First-principles data

Zn₂AgNaF₆ (space group Fm3̄m, no. 225) by HSE06 => calculated lowest direct bandgap 4.45 eV
VTl₂NaCl₆ (space group C2/m, no. 12) by r²SCAN+U => net magnetic moment μ 0.0 μB/atom
cesium indium pyrophosphate (space group P312, no. 149) by r²SCAN => formation enthalpy -2.3 eV/atom
WSrBa₂O₆ (space group C2/m, no. 12) by r²SCAN => volumetric mass density 6.73 g/cm^3, ΔE vs. competing phases -39 meV/atom, E_coh 6.08 eV/atom
IrTeI (space group F4̄3m, no. 216) by r²SCAN+D3 => net magnetic moment μ 0.0 μB/atom
PaSr₂N₂ (space group P3̄m1, no. 164) by vdW-DF-cx => net magnetic moment μ 0.0 μB/atom
Mn₂AsTe (space group I4/mmm, no. 139) by r²SCAN+rVV10 => site magnetic moment (max.) 3.97 μ_B, magnetisation μ_0M 0.00 T, FM stabilisation energy against the most favourable competing order -343 meV per magnetic atom
Lu₄Ca₅O₁₁ (space group C2/m, no. 12) by HSE06 => calculated lowest direct bandgap 5.31 eV
Ac₂TeSeF₂ (space group P4/nmm, no. 129) by r²SCAN+rVV10 => cell volume per atom 24 A^3/atom
La9Ni2Sb8 (space group P31m) by r²SCAN => net magnetic moment μ 0.0 μB/atom
Ga₂NiZnS₄ (space group I4̄, no. 82) by r²SCAN => formation enthalpy -0.7 eV/atom
calcium chromite (space group P2₁/m, no. 11) by r²SCAN => calculated E_g 2.7 eV